First-principles data

Ti on In's site near the interface of amorphous Al2O3 on amorphous In3GaZn2O8, 2.3 Å into the amorphous In3GaZn2O8 from interface 1 by TASK (remark: one site in one model; shallow levels aren't counted) => lowest-formation-energy charge state across the whole amorphous In3GaZn2O8 band gap 1 e